DFT results

PBEsol predicts that trigonal HfSi5C6 (P3m1) has a ΔE_f of -0.16 eV/atom.
PBEsol predicts that AlGa3P4 (P-43m) (+1.2% biaxial strain in the (001) plane) has a softest optical mode frequency at q = 0 (negative if unstable) of 96.99 cm^-1, an average electronic part of the relative permittivity of 10.11 and a mean long-wavelength refractive index of 3.180.
PBEsol gives a sheet of NbTe2 (on the lattice of MoTe2) an average DOS within approximately ±0.2 eV of the Fermi level of 1.227 states/eV per atom.
PET-OMat-S (machine-learned potential) gives monoclinic TiV3O8 (Cm) ((001) plane strained biaxially by -3.6%) an energy relative to the unstrained structure of 25.36 meV per atom and a mean in-plane normal stress in the tension-positive convention of -9.312 GPa.